Pb3SSeTe (#12) | DFT-PBEsol | volume 29.0 Å3/atom
Fe<sub>5</sub>Co<sub>3</sub> intermetallic (No. 139), (100) face, 5.9 Å thick layer | DFT (r2SCAN) | density of electronic states g(E) within roughly 0.2 eV on either side of the Fermi level 0.527 states/eV per atom | spin polarisation in the vicinity of the Fermi level -62.27 % | maximum local spin moment 3.106 μ_B